{"compound": "non-crystalline SiO2 with 4.1 surface OH groups per square nanometer", "system": "reaction O-H* + Hf(MeCp)2Me(OMe) → O-Hf(MeCp)2(OMe)* + CH4 (Hf(MeCp)2Me(OMe) = methoxo(methyl)bis(methylcyclopentadienyl)hafnium) at a full inhibitor layer of acetic acid (bound by AcOH + OH* → C2H3O2* + H2O; 3.4 per nm²), 1.45 nm² supercell, gas pressure 10 Pa", "method": "transition-state theory on rev-vdW-DF2//r2SCAN+rVV10", "remark": "not checked against measurements; one patch of a glass that a learned potential made; the slab has a lower form; with estimated vibrations", "activation energy of the reaction from the adsorbed state, from the local Arrhenius slope at 250 °C [eV]": 1.65, "log10 of the rate constant from the adsorbed state in s⁻¹ at 250 °C": -4.4, "log10 γ (γ = reaction probability per collision) at 250 °C": -16.9}
{"compound": "amorphous Si3N4 with 4.3 NH2 and 4.3 NH per 100 Å² of surface", "system": "reaction N-H* + MoCl5 → N-MoCl4* + HCl, 1.16 nm² supercell, gas pressure 10 Pa", "method": "transition-state theory on optB88-vdW//r2SCAN+rVV10", "remark": "r2SCAN+rVV10 missed its lab check on sticking probabilities; includes a surface proton's move; its edge-sharing tetrahedra may be unusually reactive; one patch of a glass that a learned potential made; the slab has a lower form", "activation energy of the reaction from the adsorbed state, from the local Arrhenius slope at 250 °C [eV]": 1.40, "log10 of the rate constant from the adsorbed state in s⁻¹ at 250 °C": -1.1}